Compound & Space group & Case & Functional & Remark & Result \\
\hline
antiparallel bilayer of CdI2-type ZnCl2 on H-MoTe2 sliding from AbA BaC to AbA CbA stacking & - & bottom-up stacking notation, uppercase anions, strained into a commensurate 1×1 cell & DFT-LDA & not checked against measurements; the LDA lacks long-range dispersion & interlayer adhesion energy in AbA BaC stacking 8.61 meV Å⁻² \\
hydrogen-passivated Ge(100)-2×1 surface with a single H on every dimer atom & - & C atom (in C9H24HfN3; bonded to 2 H, N and C; one of 3 alike) of the adsorbed product of the step Ge-H* + Hf(NEtMe)4 → Ge-Hf(NEtMe)3* + HNEtMe, coverage 0.78 × 10¹⁴ cm⁻² & HSE06 ΔSCF on r2SCAN+rVV10 geometries & not checked against measurements; the product may have lower forms & ΔBE(C 1s) vs. gas-phase TEMAHf (reference C bonded to 2 H, N and C) -0.23 eV \\
HfO2 & Pca21 & C on O's site, charge +1, spin 1/2, on the O site with 4 Hf at a mean 2.18 Å, about C1 symmetry, nucleus: Hf with 6 O at 2.02 to 2.35 Å and 1 C at 2.51 Å, 2.51 Å from the atom with the most spin & PBEsol on HSE06 geometries & the electron may be partly the host's own; the isotropic part lacks core polarization & ¹⁷⁷Hf Fermi contact hyperfine interaction 25.5 MHz; axial hyperfine constant b of hafnium-177 with A∥ = a + 2b 6.71 MHz \\
an O vacancy with added N near the interface of amorphous Al2O3 on amorphous InGa3Zn2O8 & - & 0.8 Å into the amorphous InGa3Zn2O8 from interface 2 & HSE06 hybrid DFT & one site in one model & total spin magnetic moment (q = 0) 1 Bohr magnetons; closest-neighbor bond length of the N atom, to Al, charge state 0 1.867 angstrom; IAO-based partial atomic charge on N at total charge 0 -0.70 e; highest Hirshfeld atomic spin density, on N, q = 0 0.71 Bohr magnetons \\
gas-phase reaction Mo(CO)5 + Si(NH2)(OSiH3)3 → MoH(NHSi(OSiH3)3)(CO)5 & - & second reactant: a molecular model of an amino group on oxide; surface modeled: silicon oxynitride & ωB97M-V//ωB97X-D3(BJ) & not checked against measurements; the pair has a much lower bound form, so the molecule may stay on the site instead; the product's new H bridges the metal and a ligand's carbon & ΔH$_{rxn}$ at 298 K 33.6 kJ mol⁻¹; Gibbs free energy of reaction at 100 °C and 1 bar 109.1 kJ mol⁻¹; Gibbs free energy of reaction at 200 °C and 1 bar 130.1 kJ mol⁻¹; Gibbs free energy of reaction at 300 °C and 1 bar 151.0 kJ mol⁻¹; Gibbs free energy of reaction at 400 °C and 1 bar 171.7 kJ mol⁻¹ \\
gaseous SnMe3(CH2tBu) & - & - & PBE0-D3(BJ) & - & min. d(Sn-C) (central atom–ligand) 2.151 angstrom; longest tin-carbon distance from centre to ligand 2.166 angstrom; partial charge on the central Sn from IAO population analysis 1.15 e; q$_{Bader}$(Sn), central atom 1.59 e \\
H/Si(110) (H-capped everywhere but the reacting site) & - & loss peak (mostly the symmetric Ge-H stretch of GeH3 bonded to Si) in the infrared difference spectrum (after less before, reacting groups only, field normal to the surface, 20 cm-1 line width) of the step GeH3* → GeH* + H2(g) (at two bonded surface atoms (Si-GeH3 and Si-H)), in-plane cell area of 1.3 nm² & r2SCAN+rVV10 & the product may have lower forms & vibrational frequency in the harmonic approximation 2112 1/cm \\
BN & F$\bar{4}$3m & substitutional Y on the B site at the (111) intrinsic stacking fault, defect charge of 0 & HSE06 on r2SCAN geometries & not checked against measurements & E$_{seg}$ at the site nearest the fault plane, negative for binding -0.978 eV \\
gas-phase ZrBr$_3$ fragmenting into ZrBr$_2$ and atomic bromine & - & - & PBE0-D3(BJ)//ωB97X-D3(BJ) & not checked against measurements & 0 K bond dissociation energy 4.54 eV \\
adatom of fluorine on the (111)-oriented rhodium surface & - & F coverage 1.8 atoms/nm², lowest-energy site & r2SCAN+rVV10 on rescaled rev-vdW-DF2 geometries & the same calculation in rev-vdW-DF2 missed its lab check on pure metals; the slab may have a lower magnetic state & adsorption energy (F taken from gaseous HF minus ½ H2, negative if exothermic) -0.14 eV \\
V_O–2H complex near the interface of a-Al$_2$O$_3$ on a-InGaZnO$_4$ & - & 0.7 Å deep in a-InGaZnO$_4$, measured from interface 2 & TASK & one site in one model; the glass itself may hold the carrier; the same calculation in HSE06 missed its lab check & Fermi level above the amorphous InGaZnO$_4$ VBM at which charge states +2 and 0 have equal formation energy 2.47 eV \\
Pca2₁ Hf$_{0.5}$Zr$_{0.5}$O$_2$ with 6.25% Ge on the cation sites & - & zero stress, single Hf$_{15}$Zr$_{15}$Ge$_2$O$_{64}$ SQS, homogeneous polarization switching via the tetragonal phase & DFT (PBEsol) & not checked against measurements & transition-state energy for polarization switching, relative to the initial polar state 30.7 meV per formula unit; energy difference between the reversed and initial states at fixed dopant positions 8.7 meV per formula unit; ferroelectric polarization P$_s$ along c, half of the total reversal 2P_s 46.1 μC/cm² \\
half-monolayer (2×1) phase of O in triply coordinated sites on Mo(110) & - & surface Mo atom (bonded to 2 O and 10 Mo, and to C of the adsorbate; 1.1 Å below the adsorbate-free surface's top heavy atom) beside intact adsorbed HfCp2Me2, coverage 0.89 × 10¹⁴ cm⁻² & r2SCAN on r2SCAN+rVV10 geometries & at best metastable, as a reacted form is lower & atoms-in-molecules (AIM) charge on Mo in the ground state 0.68 e; Bader charge on Mo in the core-hole state, including the charge of the hole 0.21 e \\
non-crystalline InGaZnO$_4$ formed by cooling at 3 kelvin per picosecond & - & O atom (bonded to 2 In and 1 Zn; 2.73 Å from the defect) at an O vacancy holding one H (charge -1; as H on metal; the missing O was bonded to 2 In and 1 Ga; nearest metals Ga at 1.5 Å, In at 1.8 Å, In at 2.3 Å, Zn at 3.1 Å and Zn at 3.2 Å) & r2SCAN meta-GGA & such values missed their lab check; a learned potential made the glass; it may ionize in a larger cell; metals trap two of the electrons, and in HSE06 such forms are almost never as stable as charge +1 & nuclear quadrupole coupling constant C_Q of ¹⁷O 5.16 MHz; electric-field-gradient (EFG) asymmetry η 0.16 \\
gas-phase dissociation CH2NH2 → CH2=NH + H & - & parent molecule: aminomethyl radical & B2GP-PLYP-D3(BJ)//ωB97X-D3(BJ) & not checked against measurements & 0 K bond dissociation energy 1.59 eV \\
surface reaction CH$_3$OH_ads → CH$_2$OH_ads + H_ads on NiSi(111), Ni/Si termination & - & - & rev-vdW-DF2 & - & C-H separation at the saddle point for the dissociating bond 1.56 angstrom; magnitude of the TS imaginary frequency with the slab atoms held fixed 1129 1/cm; net Bader charge of the adsorbate at the transition state -0.29 e; E$_{ZPE}$(TS) − E$_{ZPE}$(IS) -0.17 eV \\
β-Si3N4 & P63/m & P on N's site, on the N site with 3 Si neighbours at a mean 1.74 Å, net spin 1 μB at charge -1 and 0 μB at charge -2, in a metastable form at charge -1 & HISS & one charge is never the lowest (negative U); such values missed their lab check & Franck–Condon energy E$_{FC}$ in final charge state -1, from the ground-state geometry of initial charge state -2 1.03 eV; Huang–Rhys factor for lattice relaxation after the charge-state change -2 → -1, evaluated in charge state -1 24; accepting-mode phonon energy ħΩ for charge state -1, along the -1/-2 configuration coordinate 36 meV; Franck–Condon energy E$_{FC}$ in final charge state -2, from the ground-state geometry of initial charge state -1 1.16 eV; Huang–Rhys factor for lattice relaxation after the charge-state change -1 → -2, evaluated in charge state -2 24; accepting-mode phonon energy ħΩ for charge state -2, along the -1/-2 configuration coordinate 42 meV \\
gas-phase reaction HfI$_4$ + HCl → HfClI$_3$ + HI & - & - & transition-state theory with Eckart tunneling on r2SCAN-D4//ωB97X-D3(BJ) & the same calculation in ωB97M-V missed its lab check on rates & decadic logarithm of the reaction rate constant in cm³ per molecule per second at 100 °C in the high-pressure limit -14.5; decadic logarithm of the reaction rate constant in cm³ per molecule per second at 200 °C in the high-pressure limit -14.0; decadic logarithm of the reaction rate constant in cm³ per molecule per second at 300 °C in the high-pressure limit -13.7; decadic logarithm of the reaction rate constant in cm³ per molecule per second at 400 °C in the high-pressure limit -13.4 \\
2H-stacked MoSe$_2$ (P63/mmc) in which niobium substitutes for 3.12% of the molybdenum atoms (impurity density 5.0×10²⁰ cm⁻³) & - & layered bulk crystal, periodically repeated neutral dopants, lattice parameters fixed at the undoped r2SCAN+rVV10 values & r2SCAN on r2SCAN+rVV10 geometries & the same calculation in HSE06 missed its lab check & spin-orbit-induced change in the Drude effective mass of the dopant-free host with the same number of holes in rigid bands 0.0 % \\
In$_4$AsP$_3$ & P$\bar{4}$3m & Cl$_{i}$, ordered alloy & r2SCAN+rVV10 & - & distance between Cl and its nearest neighbor P in the +1 charge state 2.14 angstrom; distance between Cl and its nearest neighbor In in the -1 charge state 2.60 angstrom \\
transition state in the aqueous cleavage of the Si-O bond of Si(CH3)3-OSiH3 (a cluster model of a low-k organosilicate) by HF2⁻ with NH4⁺ & - & 3 further explicit waters, etchant at 1 mol/L, its parts already together, direct path with no adduct; at this point: Si-F forms, Si-O breaks and H transfer & ωB97M-V/SMD//B3LYP-D4 & - & Wiberg bond order (WBO) of the silicon–oxygen bond to the leaving group 0.35; q$_{IAO}$(central Si) 1.52 e; IAO-derived partial atomic charge on the O being displaced -0.92 e; WBI(Si–F, forming) 0.35 \\
bare Cu(111) substrate & - & ordered monolayer of the amine C8H19N (R-NH2 → RNH2*, R = octyl), 5.21 molecules/nm², 2 per cell & BEEF-vdW on rev-vdW-DF2 geometries & not checked against measurements; not every molecule is bonded to the surface & average reaction energy per adsorbate (uncoated surface and gas as reference, negative = favourable) -0.83 eV \\
3C-SiC & F-43m & Cd on Si's site, charge +1, 3 unpaired electrons, no free-carrier scattering & HSE06 (partly with r2SCAN force constants) + T-matrix and Boltzmann transport & the same calculation in r2SCAN missed its lab check on dopants that give free carriers; the defect's scattering is probably a little low; leaves out scattering by the defect's spin or reorientation; may not be converged in the phonon mesh; rough, as it's largely extrapolated to long waves; from a small supercell, whose images affect the defect strongly & lattice thermal conductivity κ$_L$ (300 K, 1e21 defects/cm³) 61.1 W/m·K \\
the second transition state in the aqueous cleavage of the Si-N bond of Si(OH)3-NH2 (a cluster model of silicon nitride) by OH⁻ & - & 4 further explicit waters, etchant at 1 mol/L, associative path; at this point: H transfer & ωB97M-V/SMD//B3LYP-D4 & - & Wiberg bond order (WBO) of the silicon–nitrogen bond to the leaving group 0.54; q$_{IAO}$(central Si) 1.83 e; IAO-derived partial atomic charge on the N being displaced -0.89 e \\
WC-type TaN & - & V$_{N}$-mediated F$_{N}$ diffusion, path: the lowest for long-range travel within one plane & RPBE & a rival form or path lies close; a doubtful electronic state; not checked against measurements & lowest principal value of the migration dipole tensor, P$_{saddle}$ − ⟨P$_{ground}$⟩ with the ground state averaged over its orientations (positive when it dilates the lattice) 0.7 eV; intermediate principal value of the saddle-point elastic dipole tensor relative to the orientation-averaged ground state (positive = expansive) 6.7 eV; highest principal value of the activation elastic dipole tensor (saddle point minus orientation-averaged ground state, positive for expansion) 11.2 eV \\
hydroxylated (0001) surface of α-Al$_2$O$_3$ with a bridging OH density of 15.3 nm⁻² & - & reaction O-H* + SiH2(NEt2)2 → O-SiH2(NEt2)* + HNEt2 (first ligand exchange), A = 1.37 nm² per surface cell & ωB97M-V//r2SCAN+rVV10 & not checked against measurements & binding energy before reaction (negative if bound) -0.86 eV; reaction energy after desorption of the gaseous product, relative to the separated reactants -0.84 eV; ΔE$_{rxn}$ from the separated reactants to the separated products, at the most favourable site found -1.15 eV; reaction energy from separated reactants to adsorbed products, before desorption -1.49 eV; desorption energy of the gaseous product 0.65 eV \\
elementary step Al(CH$_3$CH(CH$_2$)CH$_3$)F* → CH$_3$CH(CH$_2$)CH$_3$* + AlF* on RuAl(100) (Al termination) & - & - & optB88-vdW//rev-vdW-DF2 & this method puts whole depositions too far uphill & Δ$_r$E for separately adsorbed species 0.34 eV \\
thermal Ru ALD on Ru(0001) (Ru(C$_6$H$_6$)(CHD)/purge/O$_3$/purge/H$_2$/purge) & - & doses: 10 Pa for 2 s then 100 Pa for 10 s then 100 Pa for 10 s, with 5 s purges, chd: 1,3-cyclohexadiene & a mean-field microkinetic model on r2SCAN+rVV10//rev-vdW-DF2 (worse than guessing on published processes) & this model missed its lab check; depends on steps whose barriers are unknown; the model has no sink for the precursor's carbon, so any that stays limits growth; self-limited growth; growth that counts as self-limited may still rise with the dose & net Ru GPC at 300 °C 11 atoms/nm²; net Ru GPC at 400 °C 1.9 atoms/nm² \\
amorphous In-Zn oxide (In:Zn = 1:5) & - & Zn atom (bonded to 4 O at 1.92 to 2.13 Å) (the higher in coupling of 2 such), defect-free, quenched sample 2 & r2SCAN with semicore states & such values missed their lab check; a learned potential made the glass & ⁶⁷Zn quadrupole coupling constant (C_Q) 28.7 MHz \\
indium gallium oxide (amorphous, 2 In per 1 Ga) & - & H atom (neighbours In at 1.86 Å (which has 5 O), In at 2.13 Å (5 O); nearest O at 2.65 and 2.73 Å) at an O vacancy holding two H (charge 0; as two H on metals; the missing O was bonded to 4 In; nearest metals In at 2.1 Å, In at 2.2 Å, In at 2.6 Å, In at 2.6 Å and In at 3.5 Å) & LAK on r2SCAN geometries & such values missed their lab check, which had only other elements; a learned potential made the glass & NQCC C_Q for ²H 0.037 MHz; electric-field-gradient (EFG) asymmetry η 0.62 \\
reaction [WF$_5$(OH)] + HF ⇌ [WF$_6$(H$_2$O)] in aqueous solution & - & - & LC-ωPBE-D3(BJ)/SMD//B3LYP-D4 with no outer waters & not checked against measurements, and ωB97M-V/SMD's mean absolute error on binding constants is 8.1 log units & logarithmic equilibrium constant log K at 25 °C -5.6 \\
GaAs & - & Sr$_{Ga}$, charge state -1, Sr relaxed off-center & DFT (PBEsol) & from a small supercell, whose images affect the defect strongly; rough, as an atom is too loosely held to be harmonic & Sr–As bond-stretching force constant k (3 closest As among the neighbours of Sr and of its original site) 4.7 eV/Å²; longitudinal spring constant between strontium and its 4th nearest arsenic atom among the neighbors of its relaxed and initial positions 4.8 eV/Å² \\